Simulation summary

MoFeB2 (space group Pnma) / SevenNet-l3i5 (machine-learned potential) (remark: without LO-TO splitting) / highest Γ-point phonon frequency 789 1/cm